Calculated properties

DFT-PBEsol predicts that tetragonal InAlSb2 in P-4m2 has a K_0 of 48 GPa.
PET-OMat-S (machine-learned potential) predicts that orthorhombic HfNbC2 in Fmmm has a K_0 of 257 GPa.
DFT-r2SCAN gives cubic NbO2 in Pa-3 a K_0 of 272 GPa. Experimentally, NbO2 (I41/a) has a bulk modulus of 235 GPa.
DFT (LDA) gives monoclinic Si6GeSn5 in Cm a K_0 of 58 GPa.